{"formula": "Hf2InC MAX phase", "case": "r2SCAN structure", "xc": "HSE06 + Boltzmann transport with a constant relaxation time", "remark": "the same calculation in r2SCAN missed its lab check on Hall coefficients for a constant mean free path; the mean Hall coefficient's sign depends on the scattering that is assumed; so anisotropic that a polycrystal's value can lie far from the mean", "ordinary RH (B ∥ a, B → 0, 295 K) [×10⁻¹⁰ m³/C]": -4.92, "ordinary Hall resistivity per unit field ρH/B at 295 K for weak B along c (negative for electron-like conduction) [×10⁻¹⁰ m³/C]": 1.87, "direction-averaged initial slope dρ_H/dB of the ordinary Hall resistivity at 295 K (negative if electron-like) [×10⁻¹⁰ m³/C]": -2.66}
{"formula": "HfCp(NMe2)3 adsorbed on bare β-Ga2O3(010)", "case": "coverage 0.73 per nm², intact", "xc": "HSE06-D3//r2SCAN+rVV10", "remark": "not checked against measurements; partly dissociated, with a bond stretched by over 18%; the surface is metastable, as it has a lower form; a bond of the surface opens", "ΔE_ads (negative means binding) [eV]": -4.11}
{"formula": "SiCl2I on Si-terminated CoSi2(111)", "xc": "RPBE//rev-vdW-DF2", "remark": "the same calculation in rev-vdW-DF2 missed its lab check", "formation energy w.r.t. HCl(g) + SiH4(g) + HI(g) + H2(g) [eV]": -2.21}
{"formula": "sinoite (Si2N2O)", "case": "H_i-V_O pair, in its lowest form at each charge", "xc": "DFT-r2SCAN", "remark": "not checked against measurements", "lowest principal elastic dipole moment at charge -1 and EF = Ev (positive sign: defect expands the lattice) [eV]": -10.5, "middle eigenvalue of the elastic dipole tensor, charge state -1, EF at the valence band maximum (positive for lattice expansion) [eV]": -1.1, "maximum eigenvalue of the elastic dipole tensor Pij for q = -1 and EF = E_VBM (positive = expansive) [eV]": 2.1}
{"formula": "O interstitial in 2:3:1 (In:Ga:Zn) amorphous In-Ga-Zn oxide", "case": "at a site where it rests at charge 0 as a peroxide ion, with O bonded to Ga at 1.94 Å, In at 2.12 Å, and O bonded to Ga at 2.00 Å, In at 2.61 Å", "xc": "DFT-HSE06", "remark": "a learned potential made the glass; not checked against measurements, and a related check on crystals missed; a single hole may be bound too weakly; one site in one model; includes a lasting rearrangement of the glass", "(0/-1) defect level below the bottom of the conduction band [eV]": 1.13, "(-1/-2) defect level below the bottom of the conduction band [eV]": 1.84, "(0/-1) defect level above the top of the valence band [eV]": 1.47, "(-1/-2) defect level above the top of the valence band [eV]": 0.76}
{"formula": "gas-phase reaction Hf(OEt)4 → Hf(OH)(OEt)3 + C2H4", "xc": "transition-state theory on PBE0-D3(BJ)", "remark": "not checked against measurements", "decadic logarithm of k∞ in s⁻¹ at a temperature of 200 °C": -17.0, "decadic logarithm of k∞ in s⁻¹ at a temperature of 300 °C": -11.7, "decadic logarithm of k∞ in s⁻¹ at a temperature of 400 °C": -7.9}
{"formula": "Al3Zr", "sg": "No. 139", "case": "Co_Al, the 4d Al site, D023 structure", "xc": "r2SCAN + defect scattering theory", "remark": "not checked against measurements; it's magnetic in only some functionals", "isotropic average of the dilute-limit defect resistivity per at.% [μΩ cm per at.%]": 20.6, "specific residual resistivity along the a axis (dilute limit) [μΩ cm per at.%]": 16.0, "specific residual resistivity along the c axis (dilute limit) [μΩ cm per at.%]": 29.7}
{"formula": "a-InGaZnO4 (cooling rate 270 K/ps)", "case": "Ga atom (bonded to 4 O; 3.78 Å from the defect) at an O vacancy holding one H (charge +1; as H on metal; the missing O was bonded to 2 In, 1 Ga and 1 Zn; nearest metals Ga at 1.8 Å, In at 2.2 Å, In at 2.3 Å, Zn at 2.4 Å and In at 3.6 Å)", "xc": "HSE06 on r2SCAN geometries", "remark": "such values missed their lab check; a learned potential made the glass", "⁷¹Ga C_Q [MHz]": 12.8}
{"formula": "amorphous In-Ga-Zn oxide (In:Ga:Zn = 4:2:3)", "case": "Zn atom (bonded to 4 O; 3.47 Å from the defect) at an O vacancy holding one H (charge -1; as H on metal; the missing O was bonded to 2 In and 1 Ga; nearest metals In at 1.9 Å, In at 2.1 Å, Ga at 2.9 Å, In at 3.1 Å and Ga at 3.2 Å)", "xc": "DFT-r2SCAN", "remark": "not checked against measurements; a learned potential made the glass; it may ionize in a larger cell; metals trap two of the electrons, and in HSE06 such forms are almost never as stable as charge +1; includes a lasting rearrangement of the glass; without the cell's charged background, about 0.2 eV higher per unit of positive charge; with the core hole its sign may differ", "initial-state chemical shift of the Zn 1s binding energy from its mean in the defect-free film [eV]": -0.17, "Zn 1s BE shift (initial state only, same atom, defective minus pristine) [eV]": 0.00}
{"formula": "gas-phase reaction OsOCl⁻ → OsO + Cl⁻", "xc": "ωB97M-V//ωB97X-D3(BJ)", "remark": "not checked against measurements; spin-contaminated; a ground state's spin is unsure; lacks the spin-orbit correction", "0 K dissociation energy [eV]": 3.38}
{"formula": "H-transfer step from adsorbed CHCHCHCHC to the Rh(111) surface, CHCHCHCHC* → CCHCHCHC* + H*", "xc": "RPBE//rev-vdW-DF2", "remark": "not checked against measurements", "ΔE_rxn (species adsorbed separately) [eV]": -0.27}
{"formula": "ordered Hf0.5Zr0.5O2", "sg": "No. 7", "case": "O_i-O_i pair, polar orthorhombic phase, Hf and Zr in alternate (001) planes, charge +1, spin 1/2, about C1 symmetry, nucleus: Zr with 7 O at 2.04 to 2.25 Å, 2.18 Å from the atom with the most spin", "xc": "DFT-HSE06", "remark": "this charge is never the stable one; the isotropic part lacks core polarization", "⁹¹Zr dipolar hyperfine term T (A∥ = a_iso + 2T) [MHz]": -0.71}
{"formula": "the hcp Ru(0001) / B32 LiAl(110) junction", "case": "listed from the bottom up, matched at 14:3 surface cells, strained by up to 2.2%, each crystal's close-packed rows turned from the last one's by 4°", "xc": "PBEsol + Landauer transport", "remark": "the same calculation in r2SCAN missed its lab check on sharp joins of pure metals; an idealized interface; a lower structure may exist", "areal resistance [fΩ m²]": 10.6, "average probability that an electron coming from the lower Ru is reflected [%]": 95.5, "mean reflection probability, electrons incident from upper LiAl [%]": 64.7, "Landauer conductance per unit area [×10¹⁵ S/m²]": 0.07550}
{"formula": "surface reaction HCO(ads) → CH(ads) + O(ads) on the Mo/N-terminated (001) plane of β-Mo2N", "xc": "harmonic transition-state theory on optB88-vdW//rev-vdW-DF2", "remark": "the same calculation in rev-vdW-DF2 missed its lab check on barriers", "log10 kf(200 °C) in s⁻¹": 0.8, "log10 kf(300 °C) in s⁻¹": 3.0, "log10 kf(400 °C) in s⁻¹": 4.6, "log₁₀(k_−1/s⁻¹), reverse step, per site with θ = 1 for each reacting adsorbate, T = 300 °C": -6.2}
{"formula": "amorphous indium gallium zinc oxide with an atomic ratio of In:Ga:Zn = 2:2:1", "case": "O atom (bonded to 1 In and 2 Ga at 1.85 to 2.42 Å), defect-free, quenched sample 8", "xc": "r2SCAN with semicore states", "remark": "such values missed their lab check; a learned potential made the glass", "¹⁷O NMR quadrupolar coupling parameter C_Q [MHz]": 3.41}
{"formula": "amorphous Ga-Zn oxide (Ga:Zn = 1:2)", "case": "Zn atom (bonded to 4 O; 2.72 Å from the defect) at interstitial H (charge +1; as a hydroxyl; nearest metals Zn at 2.5 Å, Zn at 2.5 Å, Zn at 2.7 Å, Zn at 2.9 Å and Zn at 3.2 Å)", "xc": "DFT-r2SCAN", "remark": "not checked against measurements; a learned potential made the glass; includes a lasting rearrangement of the glass; without the cell's charged background, about 0.2 eV higher per unit of positive charge; with the core hole its sign may differ", "initial-state chemical shift of the Zn 1s binding energy from its mean in the defect-free film [eV]": -0.24, "Zn 1s BE shift (initial state only, same atom, defective minus pristine) [eV]": 0.16}
{"formula": "Ir (fcc) sigma-7 (321)[-111] symmetric tilt grain boundary with N solute", "case": "one solute atom per 0.83 nm²", "xc": "DFT-r2SCAN", "remark": "only its sign was checked against measurements", "solute-induced change in the work of separation per solute atom in the Rice-Wang model, lowest-energy site on either fracture surface (negative = embrittling) [eV]": -2.15, "change in ideal work of separation per area, solute in its most stable free-surface site on either side [J/m2]": -0.42}
{"formula": "CuAl2", "sg": "I4/mcm", "case": "free-standing 0.75 nm thick (101) film, 12 atomic layers, both faces Al-terminated and cut 0.34 Å above the next Cu layer, with 4.3 H atoms/nm² adsorbed in an ordered layer on the top face, 300 K, current along [1-1-1]", "xc": "PBEsol on rescaled r2SCAN geometries", "remark": "not checked against measurements", "ballistic conductance per unit width G/W [G₀/nm]": 4.90, "Sharvin conductance per unit area [×10¹⁵ S/m²]": 0.506, "specific ballistic conductance (G/A) divided by its bulk value": 0.515, "relative conductivity σ/σ_bulk (constant-τ approximation, same τ for both)": 0.282, "ballistic conductance relative to the clean film along the same crystal direction": 0.758}
{"formula": "indium interstitial in hydrogenated SiCN glass, 39 at.% hydrogen", "case": "charge +1, mean over cells", "xc": "DFT-r2SCAN", "remark": "not checked against measurements; the glass is a bond-switching model", "diffusion barrier for 10 Å of travel starting at the global-minimum site [eV]": 1.01}
{"formula": "La2C3", "sg": "No. 220", "case": "r2SCAN structure", "xc": "DFT-r2SCAN", "specific Sharvin conductance, (001) plane [×10¹⁵ S/m²]": 0.163, "specific Sharvin conductance, (110) plane [×10¹⁵ S/m²]": 0.163, "specific Sharvin conductance, (111) plane [×10¹⁵ S/m²]": 0.164}
{"formula": "4H-SiC", "sg": "No. 186", "case": "Mg_Si, 4H polytype, charge -1, spin 1/2, on the quasi-cubic site of Si, about Cs symmetry, nucleus: Mg with 4 C at 2.06 to 2.18 Å, part of the defect, 2.18 Å from the atom with the most spin", "xc": "DD-PBE0 on HSE06 geometries", "remark": "the isotropic part lacks core polarization", "isotropic hyperfine constant a(²⁵Mg) [MHz]": 6.17, "magnesium-25 anisotropic HFCC b defined by A∥ = a_iso + 2b [MHz]": -2.79}
{"formula": "amorphous WO3 with an OH density of 4.1 nm⁻², as a model of native W oxide", "case": "MoCl5 adsorbed on a full inhibitor layer of butanethiol (bound by BuSH + OH* → C4H9S* + H2O; 4.1 per nm²), less one molecule per cell,, 1.46 nm² cell, gas at 10 Pa", "xc": "transition-state theory on rev-vdW-DF2//r2SCAN+rVV10", "remark": "not checked against measurements; one patch of a glass that a learned potential made; with estimated vibrations", "log10 θeq of the intact molecule at 400 °C, neglecting reactions": -4.9}
{"formula": "Si(100)-(2×1), with one H on each dimer atom", "case": "band of the antisymmetric Mo-Cl stretch of Cl bonded to Mo (the lower in wavenumber of 2 such; one mode per cell) at the reacting site after the step Si-H* + MoCl5 → Si-MoCl4* + HCl, 1.2 nm² cell", "xc": "DFT-PBEsol", "remark": "the product may have lower forms", "harmonic vibrational frequency [cm-1]": 365}
{"formula": "single Cu adatom on graphene under 3% of biaxial tension", "xc": "r2SCAN+rVV10", "adatom–C bond length (shortest) at the lowest-barrier diffusion transition state [Å]": 2.02, "transition-state height above the clean surface's topmost atom, for the lowest-barrier hop [Å]": 2.09, "Bader charge at the saddle point for the most favorable hop [e]": 0.17, "absolute value of the Hirshfeld-projected spin moment on the adatom, easiest-hop TS [μ_B]": 0.70}
{"formula": "bare m-HfO2(-111) surface", "case": "C atom (bonded to H and 2 O, and to O of the surface) of intact adsorbed HCOOH, coverage 0.76 per nm²", "xc": "PBEsol ΔSCF on r2SCAN+rVV10 geometries", "remark": "its lab check passed, but had no case like this; at best metastable, as a reacted form is lower", "C 1s XPS peak position on a binding-energy scale zeroed at the adsorbate-free surface's vacuum level and calibrated with one measured line [eV]": 294.22}
{"formula": "surface Pd vacancy on Pd-terminated Pd2Si(10-11) (Fe2P structure)", "case": "ideal cut, lowest-energy termination", "xc": "DFT-r2SCAN", "remark": "not checked against measurements; the vibrations may not be converged with the k-points; a lower path may exist; the crystal distorts easily, so it may depend on the cell; may be far off, as the crystal is nearly unstable; the path runs obliquely to this direction", "Vineyard attempt frequency across [010] [THz]": 71}
{"formula": "diamond-cubic Ge", "sg": "Fd-3m", "case": "interstitial Mg, charge +2, no free-carrier scattering, 1e20 defects/cm³", "xc": "r2SCAN + T-matrix and Boltzmann transport", "remark": "this method missed its lab check on dopants that give free carriers", "drop in κ_lat at T = 300 K [%]": 20, "added lattice thermal resistivity Δ(1/κL) at 300 K [m K/kW]": 4.1}
{"formula": "zinc-blende InP", "sg": "No. 216", "case": "Hf_In, charge +1, no free-carrier scattering, 1e20 defects/cm³", "xc": "HSE06 (partly with r2SCAN force constants) + T-matrix and Boltzmann transport", "remark": "the same calculation in r2SCAN missed its lab check on dopants that give free carriers; the defect's scattering is probably a little low", "drop in κ_lat at T = 300 K [%]": 54, "added lattice thermal resistivity Δ(1/κL) at 300 K [m K/kW]": 16}
{"formula": "a-Si3N4 surface bearing 4.3 NH2 groups and 4.3 NH groups per nm²", "case": "reaction N-H* + MoOF4 → N-MoF4(OH)*, 1.16 nm² cell, gas at 10 Pa", "xc": "transition-state theory on optB88-vdW//r2SCAN+rVV10", "remark": "r2SCAN+rVV10 missed its lab check on sticking probabilities; a higher saddle may lie on the way; an electron probably moves on adsorption; its edge-sharing tetrahedra may be unusually reactive; one patch of a glass that a learned potential made; the product can fall back, so it assumes a further step that takes 1 s; the saddle may be that of another motion; the slab has a lower form; with estimated vibrations", "log10 of the net rate per site in s⁻¹ at 150 °C, ignoring competing reactions": -13.2, "log10 of the net rate per site in s⁻¹ at 250 °C, ignoring competing reactions": -10.7, "log10 of the net rate per site in s⁻¹ at 350 °C, ignoring competing reactions": -10.4, "log10 of the net rate per site in s⁻¹ at 450 °C, ignoring competing reactions": -10.7}
{"formula": "precursor complex for the gas-phase TaF5 + SiCl2 → Ta(SiCl2F)F4 insertion", "case": "singlet", "xc": "ωB97X-D3(BJ)", "r_Ta–F (bond cleaved in the reaction) [Å]": 2.12, "Mayer bond order for the tantalum–fluorine bond that undergoes cleavage in the reaction": 0.40, "Ta-Si internuclear distance for the bond formed in going from reactants to products [Å]": 3.34, "Mayer bond order of the Ta–Si bond formed in the reaction": 0.02, "Si-F internuclear distance for the bond formed in going from reactants to products [Å]": 1.81, "Mayer bond order of the Si–F bond formed in the reaction": 0.62}
{"formula": "the reaction Mo(CH2CHCH2)Cp(CO)* → Mo(CH2CHCH2)(Cp)* + CO* on Mo(111)", "xc": "r2SCAN+rVV10//rev-vdW-DF2", "remark": "this method puts whole depositions too far uphill", "ΔE_rxn (species adsorbed separately) [eV]": -0.20}
{"formula": "hydrolytic cleavage of the B–F bond of [B(OH)2F–F]⁻ by aqueous acid (H3O⁺)", "case": "3 further explicit waters, etchant at 1 mol/L, dissociative path", "xc": "ωB97M-V/SMD//B3LYP-D4", "remark": "this method missed its lab check", "gas-phase ΔEel part of the activation Gibbs energy at 25 °C [kJ mol⁻¹]": 51.7, "implicit-solvent correction to the activation free energy at 25 °C [kJ mol⁻¹]": -3.8, "ZPE contribution to ΔG‡ at 25 °C [kJ mol⁻¹]": -2.9, "thermal enthalpy part of the Gibbs energy barrier at 25 °C [kJ mol⁻¹]": -1.5, "entropic contribution (−TΔS‡) to the Gibbs free energy of activation at 25 °C [kJ mol⁻¹]": 3.7}